Calculated properties

[r²SCAN] HoCoGa₅ (#123) (remark: metallic, and in good metals electrons carry most of the heat): bulk over shear modulus = 1.59, longitudinal sound speed = 4.73 km/s, transverse sound speed = 2.77 km/s, mean sound speed = 3.07 km/s, Debye temperature = 357 K, minimum lattice thermal conductivity = 0.87 W/(m K)
[r²SCAN] Zn₂TeF₈ (#12): bulk over shear modulus = 3.11, longitudinal sound speed = 4.63 km/s, transverse sound speed = 2.20 km/s, mean sound speed = 2.47 km/s, Debye temperature = 312 K, minimum lattice thermal conductivity = 0.90 W/(m K)
[r²SCAN] Ca₃Ni₈Cu (#166) (remark: metallic, and in good metals electrons carry most of the heat): bulk over shear modulus = 2.17, longitudinal sound speed = 5.31 km/s, transverse sound speed = 2.84 km/s, mean sound speed = 3.17 km/s, Debye temperature = 388 K, minimum lattice thermal conductivity = 1.0 W/(m K)
[r²SCAN+rVV10] RbPbPS₄ (#62): bulk over shear modulus = 3.34, longitudinal sound speed = 2.73 km/s, transverse sound speed = 1.26 km/s, mean sound speed = 1.42 km/s, Debye temperature = 142 K, minimum lattice thermal conductivity = 0.33 W/(m K)
[r²SCAN+U] BaCaCoO₄ (#11): bulk over shear modulus = 3.15, longitudinal sound speed = 4.40 km/s, transverse sound speed = 2.08 km/s, mean sound speed = 2.34 km/s, Debye temperature = 277 K, minimum lattice thermal conductivity = 0.75 W/(m K)
[r²SCAN] LiAlB₁₄ (#74): bulk over shear modulus = 1.00, longitudinal sound speed = 13.6 km/s, transverse sound speed = 8.91 km/s, mean sound speed = 9.76 km/s, Debye temperature = 1476 K, minimum lattice thermal conductivity = 4.5 W/(m K)
[r²SCAN] NiZr₂S₄ (#8): bulk over shear modulus = 1.74, longitudinal sound speed = 5.50 km/s, transverse sound speed = 3.14 km/s, mean sound speed = 3.49 km/s, Debye temperature = 387 K, minimum lattice thermal conductivity = 0.91 W/(m K)
[r²SCAN] Mg4Ag2Au3 (C2/m) (remark: metallic, and in good metals electrons carry most of the heat): bulk over shear modulus = 4.17, longitudinal sound speed = 3.49 km/s, transverse sound speed = 1.49 km/s, mean sound speed = 1.68 km/s, Debye temperature = 192 K, minimum lattice thermal conductivity = 0.53 W/(m K)
[r²SCAN+U] babingtonite (Ca₂Fe₂Si₅O₁₄(OH)): bulk over shear modulus = 1.87, longitudinal sound speed = 7.16 km/s, transverse sound speed = 4.00 km/s, mean sound speed = 4.46 km/s, Debye temperature = 592 K, minimum lattice thermal conductivity = 1.7 W/(m K)
[r²SCAN] ZnMnInS₄ (#74) (remark: metallic, and in good metals electrons carry most of the heat): bulk over shear modulus = 3.81, longitudinal sound speed = 5.00 km/s, transverse sound speed = 2.21 km/s, mean sound speed = 2.49 km/s, Debye temperature = 273 K, minimum lattice thermal conductivity = 0.71 W/(m K)
[r²SCAN] Y3O3S (R-3): bulk over shear modulus = 1.85, longitudinal sound speed = 6.40 km/s, transverse sound speed = 3.59 km/s, mean sound speed = 3.99 km/s, Debye temperature = 460 K, minimum lattice thermal conductivity = 1.1 W/(m K)
[r²SCAN+rVV10] PtS₂ (#166): bulk over shear modulus = 1.83, longitudinal sound speed = 3.40 km/s, transverse sound speed = 1.91 km/s, mean sound speed = 2.13 km/s, Debye temperature = 234 K, minimum lattice thermal conductivity = 0.55 W/(m K)
[r²SCAN] AgCuHgGeS₄ (#82): bulk over shear modulus = 3.18, longitudinal sound speed = 4.19 km/s, transverse sound speed = 1.97 km/s, mean sound speed = 2.22 km/s, Debye temperature = 238 K, minimum lattice thermal conductivity = 0.59 W/(m K)
[r²SCAN] BaF (#166) (remark: metallic, and in good metals electrons carry most of the heat): bulk over shear modulus = 2.68, longitudinal sound speed = 3.32 km/s, transverse sound speed = 1.66 km/s, mean sound speed = 1.86 km/s, Debye temperature = 177 K, minimum lattice thermal conductivity = 0.38 W/(m K)
[r²SCAN+rVV10] C₁₂H₂₆Br₂CaN₆O₈ (#2): bulk over shear modulus = 2.09, longitudinal sound speed = 4.00 km/s, transverse sound speed = 2.17 km/s, mean sound speed = 2.42 km/s, Debye temperature = 337 K, minimum lattice thermal conductivity = 1.0 W/(m K)
[r²SCAN+U] Ba₂CeTaO₆ (#12): bulk over shear modulus = 2.89, longitudinal sound speed = 5.23 km/s, transverse sound speed = 2.55 km/s, mean sound speed = 2.86 km/s, Debye temperature = 338 K, minimum lattice thermal conductivity = 0.91 W/(m K)